Calculated properties

formula & space group & method & net magnetization [μB per atom] \\
\hline
Zr$_2$Fe$_3$Ge & P6$_3$/mmc & PBE & 0.7 \\